Calculated properties

## tetragonal Bi$_2$Mn$_2$BaO (P4/mmm, No. 123)
DFT-PBEsol results
longitudinal speed of sound in a polycrystal: 3.363 km/s
transverse speed of sound in a polycrystal: 1.820 km/s
elastic Debye temperature: 213.5 K

## orthorhombic NbTa$_5$N$_{10}$ (Amm2, No. 38)
DFT-PBEsol results
longitudinal speed of sound in a polycrystal: 6.438 km/s
transverse speed of sound in a polycrystal: 3.279 km/s
elastic Debye temperature: 469.3 K